KCO2H (Cmcm) by HSE => maximum first-shell K–neighbour separation r_max 3.524 Å
AlIr6Zr (P4/mmm), -1% uniaxial strain along [001] by BLYP => density of states within about 0.2 eV of the Fermi energy 0.834 states/eV per atom
Cd2Si2PAs3 (P1), P1 order with 58% unlike pairs by GAM (remark: doubtful: it includes the strain energy of another functional's geometry) => ΔEf 0.08 eV atom⁻¹
NiMg4O5 (C2/m), spins parallel by DD-RSH-CAM => net magnetization 0.20 μB per atom